Computed values

According to r2SCAN-D4/SMD//B3LYP-D4, the ethylenediamine-assisted Si–Ge hydrolysis step in the aqueous etching of SiGe (modeled by the Si(GeH3)(OH)2-GeH3 cluster) (with 3 extra explicit water molecules and 1 M etchant, via an associative route) (remark: this method missed its lab check) has a Gibbs free energy of the reactant complex relative to the separated reactants at 25 °C of -11.0 kJ/mol, a G_rel of the Si–O bond-forming, H-transfer transition state TS1 (25 °C, zero at separated reactants) of 28.0 kJ/mol, a Gibbs free energy of the first intermediate (adduct) relative to the separated reactants at 25 °C of 17.5 kJ/mol, a Gibbs free energy of the second intermediate (bond cleaved, new group on the central atom) relative to the separated reactants at 25 °C of -30.4 kJ/mol, a free energy of the H-transfer transition state TS3 relative to the isolated reactants at 25 °C of -22.8 kJ/mol and a relative free energy of the product complex (PC) at 25 °C, with the sum of the isolated reactants set to zero of -100.6 kJ/mol. At the r2SCAN-D4/SMD//B3LYP-D4 level, the aqueous cleavage of the Si-O bond of Si(CH3)3-OSi(OH)3 (a cluster model of a silylated oxide or low-k film) by NH2OH (by its O) (3 further explicit waters, etchant at 1 mol/L, direct path with no adduct) (remark: this method missed its lab check) shows a Gibbs free energy of the reactant complex relative to the separated reactants at 25 °C of 9.0 kJ/mol, a Gibbs energy of the transition state relative to the separated reactants (Si-O forms and Si-O breaks, 25 °C) of 116.7 kJ/mol and a relative free energy of the product complex (PC) at 25 °C, with the sum of the isolated reactants set to zero of 30.9 kJ/mol. At the PBE0-D3(BJ)/SMD//B3LYP-D4 level, the aqueous cleavage of the Sc-O bond of Sc(OH)2(H2O)-OSc(OH)2(H2O) (a cluster model of Sc2O3) by H3PO4 (3 further explicit waters, etchant at 1 mol/L, a path on which the metal first binds the new group) (remark: this method missed its lab check; includes the metal's uptake of water; the metal may hold too few waters; forms with a further bridge, which can be much lower, were left out) shows a Gibbs free energy of the reactant complex relative to the separated reactants at 25 °C of -93.9 kJ/mol, a ΔG‡(TS1) vs. separated reactants (Sc–O formation, 25 °C) of -87.8 kJ/mol, a relative free energy of the pre-cleavage intermediate carrying a new non-aqua ligand on the metal (25 °C, sum of isolated reactants set to zero) of -137.5 kJ/mol, a relative free energy of TS2 at 25 °C (Sc-O cleavage, separated reactants taken as zero) of -89.9 kJ/mol and a relative free energy of the product complex (PC) at 25 °C, with the sum of the isolated reactants set to zero of -100.5 kJ/mol. According to PBE0-D3(BJ)/SMD//B3LYP-D4, the aqueous cleavage of the Ga-As bond of Ga(OH)2(H2O)-AsH2 (a cluster model of GaAs) by water (4 further explicit waters, in pure water, hydrolysis) (remark: this method missed its lab check; includes the metal's uptake of water; the metal may hold too few waters) has a Gibbs free energy of the reactant complex relative to the separated reactants at 25 °C of -14.9 kJ/mol, a G_rel of the first TS (H transfer) at 25 °C, referenced to the free reactants of 56.9 kJ/mol, a G(intermediate) − G(separated reactants) at 25 °C (bond intact, no new metal-bound group other than water) of 31.1 kJ/mol and a relative free energy of the product complex (PC) at 25 °C, with the sum of the isolated reactants set to zero of 6.7 kJ/mol. According to LC-ωPBE-D3(BJ)/SMD//B3LYP-D4, the aqueous cleavage of the Si-N bond of Si(NH2)2(OH)-NH2 (a cluster model of silicon nitride) by water (helped by H3PO4) (3 further explicit waters, etchant at 1 mol/L, associative path) (remark: this method missed its lab check) has a Gibbs free energy of the reactant complex relative to the separated reactants at 25 °C of -17.7 kJ/mol, a ΔG‡(TS1) vs. separated reactants (Si–O formation, 25 °C) of 4.1 kJ/mol, a Gibbs free energy of the first intermediate (adduct) relative to the separated reactants at 25 °C of -18.0 kJ/mol, a ΔG(IM2) relative to isolated reactants (adduct, T = 25 °C) of -77.0 kJ/mol, a relative Gibbs energy of TS3 (Si-N scission, 25 °C, separated reactants = 0) of -37.4 kJ/mol and a relative free energy of the product complex (PC) at 25 °C, with the sum of the isolated reactants set to zero of -121.6 kJ/mol. At the ωB97M-V/C-PCM//B3LYP-D4 level, the reaction of In(OH)2(H2O)–NHIn(OH)2(H2O) (model compound for InN) with HF and the H3O⁺ ion that cleaves the In–N linkage in water (microsolvated by 3 additional H2O, c(preassociated etchant) = 1 mol/L, entering ligand first adds to the metal center) (remark: this method missed its lab check; includes the metal's uptake of water; the metal may hold too few waters; forms with a further bridge, which can be much lower, were left out) shows a Gibbs free energy of the reactant complex relative to the separated reactants at 25 °C of -125.4 kJ/mol, a ΔG‡(TS1) vs. separated reactants (In–F formation, 25 °C) of -103.4 kJ/mol, a relative free energy of the pre-cleavage intermediate carrying a new non-aqua ligand on the metal (25 °C, sum of isolated reactants set to zero) of -150.4 kJ/mol, a ΔG‡ of the second TS (In–N scission with H transfer, 25 °C) measured from the separated reactants of -74.2 kJ/mol and a relative free energy of the product complex (PC) at 25 °C, with the sum of the isolated reactants set to zero of -125.2 kJ/mol. At the ωB97M-V/SMD//B3LYP-D4 level, the aqueous cleavage of the Ge-S bond of Ge(OH)3-SGeH3 (a cluster model of sulfur-passivated germanium) by HF (with 3 extra explicit water molecules and 1 M etchant, via an associative route) (remark: this method missed its lab check) shows a Gibbs free energy of the reactant complex relative to the separated reactants at 25 °C of 28.8 kJ/mol, a ΔG‡(TS1) vs. separated reactants (Ge–F formation, 25 °C) of 68.8 kJ/mol, a Gibbs free energy of the intermediate (adduct) relative to the separated reactants at 25 °C of 11.5 kJ/mol, a Gibbs free energy ΔG at 25 °C of the second transition state, involving cleavage of the Ge–S bond and 2 hydrogen transfers, referenced to infinitely separated reactants of 79.9 kJ/mol and a relative free energy of the product complex (PC) at 25 °C, with the sum of the isolated reactants set to zero of 31.3 kJ/mol. At the ωB97M-V/C-PCM//B3LYP-D4 level, aqueous-phase Ge–Si bond scission in the SiGe cluster model GeH2(SiH3)-SiH3 by HF in the presence of acetic acid (reactants plus 3 explicit H2O, preformed etchant complex conc. 1 M, direct non-adduct route) (remark: this method missed its lab check) shows a Gibbs free energy of the reactant complex relative to the separated reactants at 25 °C of 36.9 kJ/mol, a Gibbs energy at 25 °C of the activated complex (formation of Ge–F, rupture of Ge–Si, 4 hydrogen transfers) taking the separated reactants as zero of 181.1 kJ/mol and a relative free energy of the product complex (PC) at 25 °C, with the sum of the isolated reactants set to zero of 24.4 kJ/mol.